DFT results

DFT (r2SCAN) run on Zn₃AgRh₂ in Cmmm finished: R(450 nm) = 49 %, R(550 nm) = 56 %, R(633 nm) = 57 %, R(650 nm) = 57 %
r2SCAN+U run on UTl₂Br₄F₂ in C2/m finished: me* (DOS) = 13 m_0, effective density of states in the conduction band at 300 K = 1.2e+21 cm⁻³, CB1–CB2 separation within the CBM spin channel = 0.00 eV, energy offset to the CBM of the other spin channel = 0.57 eV, effective mass (holes) = 7.9 m_0, m*_DOS,h = 3.8 m_0
r2SCAN shifted to the HSE06 gap run on NbLiTeO₆ in R3 finished: RI at 589 nm (polarization ⊥ c) = 2.15, refractive index nc at 589 nm = 2.16
DFT (r2SCAN) run on TaIr3 in P63/mmc finished: closest Ir–Ir contact distance = 2.73 Å, first-neighbor distance r(Ta–Ir) = 2.76 Å
DFT (r2SCAN) run on In₂Zr₅Sc in Pbam finished: mean Bader basin volume V_Bader of Sc = 13.4 Å3, mean Bader basin volume V_Bader of Zr = 21.0 Å3, mean Bader basin volume V_Bader of In = 29.9 Å3
r2SCAN+U+rVV10 run on CrInBr₃ in P2₁/c finished: me* (DOS) = 4.2 m_0, effective density of states in the conduction band at 300 K = 2.2e+20 cm⁻³, CB1–CB2 separation within the CBM spin channel = 0.00 eV, effective mass (holes) = 7.3 m_0, m*_DOS,h = 7.4 m_0, valence-band effective DOS at 300 K = 5e+20 cm⁻³
DFT (r2SCAN) run on Sn₃Ga₃Nb₁₀ in Fmm2 finished: imaginary part of the dielectric constant due to interband transitions at 3 eV = 16, imaginary part of the dielectric constant due to interband transitions at 5 eV = 8.1
DFT (r2SCAN) run on AuPtPdZr in I-4m2 finished: bulk elastic modulus = 195 GPa
r2SCAN+rVV10 run on BiAu₂Cs₄As in Amm2 finished: effective mass of electrons along the crystallographic c axis = 0.38 m_0, electron effective mass along the b axis = 0.54 m_0, me* along a = 0.55 m_0
r2SCAN+U run on Cr₃Cd₂O₈ in P-1 finished: net spin moment = 0.46 μ_B/atom
r2SCAN+rVV10 run on CdCuCsCl₆ in P312 finished: formation energy per atom = -1.25 eV per atom
r2SCAN+U run on Pd₃NiO₆ in Cmmm finished: mean Bader basin volume V_Bader of Ni = 9.6 Å3, mean Bader basin volume V_Bader of Pd = 12.6 Å3, mean Bader basin volume V_Bader of O = 10.3 Å3